## reactant complex for gas-phase oxidative addition of N2H4 to Ni(CO)3 to give Ni(NH2)2(CO)3, singlet
ωB97X-D3(BJ) results
internuclear distance R(N-N) of the bond that undergoes scission: 1.43 Å
Mayer bond index of the scissile N–N bond: 1.08
Ni-N distance, shorter of the reaction's new bonds: 2.11 Å
Mayer BO of the shorter Ni-N bond created by the reaction: 0.32
r(Ni–N) for the longer of the bonds formed in the reaction: 2.98 Å
Mayer bond order of the longer Ni-N bond formed in the reaction: 0.00